According to r²SCAN+rVV10, the reaction C2H5O* → C2H5* + O* at a full inhibitor layer of ethanol (bound by EtOH → C2H5O* + ½ H2; 4.7 per nm²) on bare copper(111) (cell footprint 1.48 nm²) (remark: this method missed its lab check on layers' densities and losses) has an activation barrier of 1.84 eV.
At the r²SCAN on HSE06 geometries level, P on Si's site next to a vacancy of Si in 4H-SiC (P63mc) (4H polytype, charge -1, spin 1, on the hexagonal site of Si and the quasi-cubic site of Si, about Cs symmetry, nucleus: Si with 4 C at 1.82 to 1.90 Å, 1.82 Å from the atom with the most spin, mean of 2 alike) shows a net spin on the atom (in its Voronoi cell) of 0.000 electrons.
At the r2SCAN level, a Zn atom (neighbours O at 1.89 and 1.93 Å; H at 1.68 and 1.75 Å; nearest metal Ga at 3.15 Å; 1.68 Å from the defect) at an O vacancy holding two H (charge +1; as two H on metals; the missing O was bonded to 1 Ga and 2 Zn; nearest metals Zn at 1.8 Å, Ga at 2.2 Å, Zn at 2.5 Å, Zn at 3.3 Å and Ga at 3.7 Å) in low-density a-InGaZnO4 model with ρ = 5.53 g·cm⁻³ (remark: a learned potential made the glass; the structure isn't a minimum in HSE06; the isotropic part lacks core polarization; this form is never the stable one in HSE06) shows an isotropic ⁶⁷Zn hyperfine coupling of -48.9 MHz, a principal ⁶⁷Zn hyperfine value (smallest in size) of -38.9 MHz, a principal ⁶⁷Zn hyperfine value (middle in size) of -45.4 MHz and a principal ⁶⁷Zn hyperfine value (largest in size) of -62.5 MHz.
At the r²SCAN+rVV10 level, the reaction O-H* + MoCl5 → O-MoCl4* + HCl at a full inhibitor layer of bis(dimethylamino)dimethylsilane (bound by SiMe2(NMe2)2 + H* → SiC4H12N* + C2H7N; 2.1 per nm²) on a-SiO2 slab with 4.1 surface OH per nm² (cell footprint 1.45 nm²) (remark: not checked against measurements; one patch of a glass that a learned potential made; the slab has a lower form) shows a transition-state energy (relative to the separated reactants) of 0.15 eV, an activation barrier (from the adsorbed state) of 1.15 eV, a shift of the transition-state energy by the inhibitor (inhibited less uninhibited surface, each at its best site) of 0.57 eV, a reaction energy (from the separated reactants to the adsorbed products) of 0.12 eV and a reaction energy (from the separated reactants to the separated products) of 0.20 eV.
At the PBEsol level, the band of the torsion of OH bonded to Ta (mixed with the Ta-O stretch of OH bonded to Ta; one mode per cell) on a-Ta2O5 with 4.7 surface OH sites per nm² (cell covering 1.3 square nanometres) (remark: such values missed their lab check in r2SCAN+rVV10; one small patch, and a learned potential made the glass) shows a harmonic wavenumber of 813 cm-1.
At the transition-state theory on r²SCAN+rVV10 level, the reaction [C4H9S]* + HfCp(NMe2)3 → NMe2* + [C4H9S]Hf(C5H5)(NMe2)2 (HfCp(NMe2)3 = (cyclopentadienyl)tris(dimethylamido)hafnium) at a full inhibitor layer of butanethiol (bound by BuSH → C4H9S* + ½ H2; 5.7 per nm²), less one molecule per cell, on bare ruthenium(0001) (1.57 nm² surface unit cell, gas-phase pressure of 10 Pa) (remark: not checked against measurements; from a constrained structure, not a true saddle; the final products' energy is unknown; with estimated vibrations) shows a log10 of the net rate per site in s⁻¹, ignoring competing reactions (150 °C) of -57.1, a log10 of the net rate per site in s⁻¹, ignoring competing reactions (250 °C) of -47.5 and a log10 of the net rate per site in s⁻¹, ignoring competing reactions (350 °C) of -41.0.
According to r²SCAN + Boltzmann transport with a constant relaxation time, L21 CuNi2Sb (cell and coordinates from the r²SCAN meta-GGA) (remark: this method missed its lab check on Hall coefficients for a constant mean free path; the lattice has imaginary phonons at 295 K in one or more functionals) has an ordinary weak-field Hall coefficient at 295 K (negative if electron-like) of 0.367 ×10⁻¹⁰ m³/C.
At the transition-state theory with Eckart tunneling on r²SCAN-D4//ωB97X-D3(BJ) level, the gas-phase insertion Si(CH3)3(N(CH3)2) + SiCl2 → CH3N(CH3)Si(CH3)2SiCl2CH3 (remark: the same calculation in ωB97M-V missed its lab check on rates; may be far slower at low pressure) shows a log10 of the rate constant in cm³ molecule⁻¹ s⁻¹ (100 °C, high-pressure limit) of -26.1, a log10 of the rate constant in cm³ molecule⁻¹ s⁻¹ (200 °C, high-pressure limit) of -24.1, a log10 of the rate constant in cm³ molecule⁻¹ s⁻¹ (300 °C, high-pressure limit) of -22.7 and a log10 of the rate constant in cm³ molecule⁻¹ s⁻¹ (400 °C, high-pressure limit) of -21.7.
At the r²SCAN+rVV10 level, the band of the twist of NH2 bonded to Hf and Si (one mode per cell) at the reacting site after the step N-H* + HfCl4 → N-HfCl3* + HCl on NH2/H-terminated Si(100)-(2×1) (one of each per dimer, all NH2 on the same side of the dimer row) (cell covering 1.2 square nanometres) (remark: the product may have lower forms) shows a harmonic wavenumber of 987 cm-1 and a harmonic wavenumber with D in place of H of 714 cm-1.
According to DD-r²SCAN, a substitutional Se impurity at the O site (Se_O) in monoclinic hafnium dioxide (4-fold Hf-coordinated O site, mean distance 2.20 Å, total magnetic moment 0 μB for q = +4 and 1 μB for q = +3, metastable configuration for q = +3) (remark: it has rearranged away from the named sites; one charge is never the lowest (negative U); an unsure charge correction; such values missed their lab check) has a vertical emission energy if radiative (electron capture at charge +4) of 1.50 eV and a vertical photoionization energy (electron release from charge +3) of 5.82 eV.
According to ωB97M-V//r²SCAN+rVV10, adsorbed NO on β-Si3N4(0001) terminated with 6.0 F plus 6.0 NH per nm² (coverage 0.67 × 10¹⁴ cm⁻², molecular state) (remark: not checked against measurements) has an adsorption energy (negative if bound) of -0.19 eV.
At the HSE06 on r²SCAN geometries level, the (10-10) Holt-type IDB in aluminium nitride (AlN) (P6_3mc) (translation state displaced in-plane from the ideal structure, recurring with a period of 30 Å) (remark: not checked against measurements) shows a theoretical band gap narrowing of 3.533 eV, a valence band edge relative to the perfect crystal's of 2.872 eV, a conduction band edge relative to the perfect crystal's of -0.661 eV and a theoretical band gap without the fault of 5.596 eV.
According to HSE06 on r²SCAN+rVV10 geometries, antipolar orthorhombic (Pbca) ZrO2 with In on 6.25% of the cation sites and compensating vacancies on 1.56% of the O sites (stress-free, one quasi-random Zr30In2O63 cell) (remark: not checked against measurements) has a theoretical band gap (counting any defect levels) of 4.94 eV.
According to r2SCAN, an O atom (bonded to 2 Ga and 1 Zn; to 2 Ga and 2 Zn without the defect; 3.04 Å from the defect) at an O vacancy (charge +2; the missing O was bonded to 1 In, 2 Ga and 1 Zn; nearest metals Zn at 2.3 Å, In at 2.6 Å, Ga at 2.8 Å, Ga at 2.9 Å and Ga at 3.1 Å) in amorphous indium gallium zinc oxide with an atomic ratio of In:Ga:Zn = 1:3:6 (remark: such values missed their lab check; a learned potential made the glass; the sign means little, as η is near 1) has a quadrupole coupling C_Q of ¹⁷O of 4.42 MHz and a field-gradient asymmetry η of 0.96.
According to ωB97M-V//r²SCAN+rVV10, the reaction Ga(hfac)2* + F* → Ga vacancy + GaF(hfac)2(g) at a top Ga atom (originally bonded to 6 F) on GaF3(01-12) (6-fold coordinated site) (simulation cell with a 2.01 nm² cross-section parallel to the surface) (remark: not checked against measurements; a state may be metastable) has a desorption energy of the etch product of 4.31 eV.
According to HSE06 on r²SCAN geometries, the F-43m phase of GaAs with Se-for-As substitution at 6.25% of the As positions (doping level 1.4×10²¹ cm⁻³) (periodic dopants in charge state q = 0, undoped lattice parameters from r2SCAN, w/o SOC) (remark: this method missed its lab check; the Fermi level is uncertain; the sampled k-points may miss some valleys) has a Fermi level above the valence band edge of 2.142 eV and a rise of the absorption edge of 0.899 eV.
According to r²SCAN+rVV10, a free-standing (101) film of 8 cation layers cut from polar orthorhombic (Pca21) ZrO2 (polar axis c, at -1.5% biaxial strain, with 1 × (OH⁻ added on the positive face and H⁺ added on the negative face) per 36 Å² cell) (remark: not checked against measurements) has a mean bond length in cation layer 1 (counted from the polarization's positive face) of 2.077 Å, a mean bond length in cation layer 2 (counted from the polarization's positive face) of 2.167 Å, a mean bond length in cation layer 3 (counted from the polarization's positive face) of 2.150 Å, a mean bond length in cation layer 4 (counted from the polarization's positive face) of 2.139 Å, a mean bond length in cation layer 5 (counted from the polarization's positive face) of 2.138 Å and a mean bond length in cation layer 6 (counted from the polarization's positive face) of 2.138 Å.
According to optB88-vdW//rev-vdW-DF2, the reaction IrCp(CO)2(g) + 2 H2O(g) → Ir(s) + 3/4 CpH(g) + 3/4 CO2(g) + 5/2 CO(g) + 9/4 H2(g) (remark: this method missed its lab check, putting depositions too far uphill) has an electronic reaction energy of 2.34 eV, a reaction free energy with each gas at 1 bar (200 °C) of -0.22 eV, a reaction free energy with each gas at 1 bar (300 °C) of -0.64 eV and a reaction free energy with each gas at 1 bar (400 °C) of -1.06 eV.
According to LAK on r²SCAN geometries, an In atom (bonded to 6 O; 2.74 Å from the defect) at interstitial H (charge -1; as a hydroxyl; nearest metals In at 2.3 Å, In at 2.6 Å, In at 2.7 Å, In at 2.8 Å and In at 3.0 Å) in In2O3 in the amorphous phase (remark: such values missed their lab check, which had only other elements; a learned potential made the glass; it may ionize in a larger cell; metals trap two of the electrons, and in HSE06 such forms are almost never as stable as charge +1; includes a lasting rearrangement of the glass) has a quadrupole coupling C_Q of ¹¹⁵In of 323 MHz.
At the PBEsol on r²SCAN geometries level, the coherent twin on (111) whose composition plane is an anion layer in lead sulphide (PbS) (Fm-3m) (remark: not checked against measurements) shows a fault energy of 148 mJ/m².
According to rev-vdW-DF2//r²SCAN+rVV10, the reaction Al* + 3 F* + 3 Si(CH3)3(OCH3)(g) → Al vacancy + Al(OCH3)3(g) + 3 SiF(CH3)3(g) at a top Al atom (originally bonded to 2 O and 2 F) on a-Al2O3 with 7.2 F/nm² (simulation cell with a 1.11 nm² cross-section parallel to the surface) (remark: r2SCAN+rVV10 missed its lab check on which materials etch; one patch of a glass that a learned potential made; the surface is metastable, as it has a lower form) has an overall reaction energy per atom removed of 2.74 eV.
At the rev-vdW-DF2 level, the band of the Ge-O stretch of O bonded to Ge and Hf (mixed with the Hf-O stretch of O bonded to Ge and Hf; motion of the slab's own bonds; the lower in wavenumber of 2 such; one mode per cell) at the reacting site after the step O-H* + Hf(NMe2)4 → O-Hf(NMe2)3* + HNMe2 on OH/H-terminated Ge(100)-(2×1) (one of each per dimer, all OH on the same side of the dimer row) (cell covering 1.3 square nanometres) (remark: the product may have lower forms) shows a harmonic wavenumber of 311 cm-1.
According to rev-vdW-DF2//r²SCAN+rVV10, a full inhibitor layer of hexamethyldisilazane (bound by SiMe3(NHSiMe3) → Si2C6H18N* + ½ H2) on bare W(110) (1.48 nm² cell, 2.0 molecules per nm²) (remark: r2SCAN+rVV10 missed its lab check on layers' densities and losses; a molecule has in effect broken) has a mean reaction energy per molecule of -1.22 eV.
According to r²SCAN+rVV10, MeNH2 adsorbed on bare Mo(110) (coverage 0.89 per nm², intact) has a deformation energy of the surface of 0.10 eV, a deformation energy of the adsorbate of 0.02 eV, an interaction energy of the deformed adsorbate and surface of -1.52 eV and a nonlocal dispersion term of the adsorption energy of -0.26 eV.
At the ωB97M-V//ωB97X-D3(BJ) level, the oxidative addition RhCl(CO)(g) + HCl(g) → RhHCl2(CO)(g) (remark: this method missed its lab check on transition metals' reaction enthalpies) shows a reaction enthalpy at 298 K of -75.8 kJ/mol, a Gibbs energy of reaction at 100 °C and 1 bar of -25.2 kJ/mol, a Gibbs energy of reaction at 200 °C and 1 bar of -11.7 kJ/mol, a Gibbs energy of reaction at 300 °C and 1 bar of 1.7 kJ/mol and a Gibbs energy of reaction at 400 °C and 1 bar of 15.1 kJ/mol.
According to r2SCAN, an O atom (bonded to 1 In and 3 Zn at 1.99 to 2.22 Å) in amorphous In-Zn oxide (In:Zn = 1:3) (defect-free, quenched sample 3) (remark: such values missed their lab check; a learned potential made the glass) has a quadrupole coupling C_Q of ¹⁷O of -1.65 MHz and a field-gradient asymmetry η of 0.10.
At the r²SCAN+rVV10//rev-vdW-DF2 level, N2 adsorbed on Rh(111) precovered with 7.9 NH per nm² (1.01 nm² cell) (remark: the same calculation in rev-vdW-DF2 missed its lab check on clean surfaces; the slab's lower magnetic state isn't used) shows an adsorption energy (negative if bound) of -0.40 eV and a change in adsorption energy from the clean surface (positive if weaker) of 0.35 eV.
According to PBEsol ΔSCF on r²SCAN+rVV10 geometries, a Cl atom (bonded to Ti of the surface) of the adsorbed product of the step MoO2Cl2 → MoO2Cl* + Cl* on bare TiN(100) (coverage 0.86 per nm²) (remark: its lab check passed, but had no case like this; the product may have lower forms) has a core-level Cl 2p3/2 binding energy (from the Fermi level, calibrated to one measured line) of 198.00 eV.
At the rev-vdW-DF2 level, the elementary step SiF3N(CH3)2* + * → SiF2N(CH3)2* + F* on C54-TiSi2(111) with Si termination (remark: the saddle is mainly another motion than the bond's breaking) shows a Si-F distance in the transition state (breaking bond) of 1.68 Å, a magnitude of the transition state's imaginary frequency (rigid slab) of 27 cm-1, a net Bader charge on the adsorbate in the transition state of -0.72 e and a zero-point correction to the forward barrier of -0.01 eV.
At the r²SCAN+rVV10 level, Mg/W co-substituted wurtzite GaN with cation-site fractions of 6.25% Mg and 2.08% W (unstressed, disorder represented by a single Ga44Mg3WN48 quasirandom cell) shows a volume per cation site of 22.91 Å³, a c/a ratio of 1.623 and a mean internal parameter u of 0.3778.
According to optB88-vdW//rev-vdW-DF2, the cyclo[CH(SiI2)CHCHCHCH](a) → cyclo[CH(SiI)CHCHCHCH](a) + I(a) step on a TaSi2(10-12) slab with Si termination (remark: the same calculation in rev-vdW-DF2 missed its lab check; the surface itself rearranges) has an activation barrier from the adsorbed reactant of 0.23 eV.
At the rev-vdW-DF2 on r²SCAN+rVV10 geometries level, a single Cr adatom on free-standing monolayer h-BN with one B monovacancy under 2% biaxial tensile strain (remark: not checked against measurements) shows a barrier to pass through the sheet from where it lands of 1.10 eV.